DFT results

We ran DFT (r2SCAN) on B-type scandia and found that its rms displacement along one axis at 0 K (Sc) is 0.041 Å and its rms displacement along one axis at 0 K (O) is 0.054 Å.
We ran r2SCAN + spin-orbit coupling on hole carriers in O6 Sb1 Sc1 Ti1 (P-31c) and found that its Seebeck coefficient at 300 K (doping 1e+18 per cm³) is 768 μV/K, its Seebeck coefficient at 300 K (doping 1e+19 per cm³) is 570 μV/K, its Seebeck coefficient at 300 K (doping 1e+20 per cm³) is 372 μV/K and its Seebeck coefficient at 300 K (doping 1e+21 per cm³) is 185 μV/K.
When SrCa2F6 (I4/mmm) is calculated with DFT (r2SCAN), the nearest neighbours (Ca–F) is 2.38 Å and the nearest neighbours (Sr–F) is 2.47 Å.
When Al1 Bi2 Ni1 O6 (R3) is calculated with r2SCAN+U, the mean on site force constant (Bi) is 196 N/m, the mean on site force constant (Ni) is 194 N/m, the mean on site force constant (Al) is 259 N/m and the mean on site force constant (O) is 164 N/m.
We ran r2SCAN + spin-orbit coupling on Ge1 Pt1 Zr1 (Pnma) (remark: The undoped crystal's own electrons and holes change the coefficient by 10 μV/K or more up to 10²⁰ per cm³ at 300 K, up to 10²¹ at 600 K and up to 10²¹ at 900 K, and the second set's often at heavier doping and lower temperature too. Those values, of which some even have their sign reversed, hang on the overlap, and on giving electrons and holes the same relaxation time. HSE06 gives these bands no gap) and found that its undoped carriers of each sign (300 K) is 9.4e+19 per cm³, its undoped carriers of each sign (600 K) is 1.8e+20 per cm³ and its undoped carriers of each sign (900 K) is 3.4e+20 per cm³.
When YAsSe (Pnma) is calculated with DFT (r2SCAN), the rms displacement at 298 K (Se, a) is 0.081 Å, the rms displacement at 298 K (Se, b) is 0.074 Å and the rms displacement at 298 K (Se, c) is 0.075 Å.
We ran HSE06 + spin-orbit coupling on holes in InGa2F9 (P321) (remark: The holes are so heavy that they may hop rather than move in bands, which the calculation assumes) and found that its highest power factor over relaxation time (300 K) is 11 ×10¹⁰ W/(m K² s), its highest power factor over relaxation time (600 K) is 12 ×10¹⁰ W/(m K² s) and its highest power factor over relaxation time (900 K) is 11 ×10¹⁰ W/(m K² s).
When Au1 Ge1 P1 (C2) is calculated with HSE06 + spin-orbit coupling, the undoped conductivity over relaxation time (third, 300 K) is 1e-05 ×10¹⁸ per Ω m s, the undoped conductivity over relaxation time (third, 600 K) is 0.011 ×10¹⁸ per Ω m s and the undoped conductivity over relaxation time (third, 900 K) is 0.18 ×10¹⁸ per Ω m s.
When electrons in Mg2SnSiN4 (I-42m) is calculated with r2SCAN + spin-orbit coupling, the Seebeck coefficient at 600 K (doping 1e+18 per cm³) is -410 μV/K, the Seebeck coefficient at 600 K (doping 1e+19 per cm³) is -220 μV/K and the Seebeck coefficient at 600 K (doping 1e+20 per cm³) is -75 μV/K.
We ran r2SCAN+rVV10 on As1 Cu1 In2 Te2 (I-4m2) and found that its states at Fermi level with spin-orbit coupling is 0.006 per eV per atom.
We ran HSE06 + spin-orbit coupling on conduction electrons in Be3 K4 O5 (C2/c) and found that its Seebeck coefficient at 900 K (doping 1e+18 per cm³) is -550 μV/K, its Seebeck coefficient at 900 K (doping 1e+19 per cm³) is -353 μV/K and its Seebeck coefficient at 900 K (doping 1e+20 per cm³) is -170 μV/K.
When In2 S6 Zn3 (P3m1) is calculated with r2SCAN + spin-orbit coupling (remark: The undoped crystal's own electrons and holes change the coefficient by 10 μV/K or more up to 10¹⁹ per cm³ at 600 K and up to 10¹⁹ at 900 K, and the second set's often at heavier doping and lower temperature too. Those values, of which some even have their sign reversed, hang on the gap, and on giving electrons and holes the same relaxation time. r2SCAN usually makes a gap too narrow. HSE06 gives these bands a gap of 0.74 eV), the undoped conductivity over relaxation time (a, 300 K) is 0.0033 ×10¹⁸ per Ω m s, the undoped conductivity over relaxation time (a, 600 K) is 0.18 ×10¹⁸ per Ω m s and the undoped conductivity over relaxation time (a, 900 K) is 0.79 ×10¹⁸ per Ω m s.